Simulation summary

PBEsol run on Cd3 S1 Te3 Zn1 [Cm] (remark: doubtful) finished: static k value = 11.9
PBEsol run on BaSrHf3Se8 [Cm] (remark: doubtful) finished: static k value = 23.2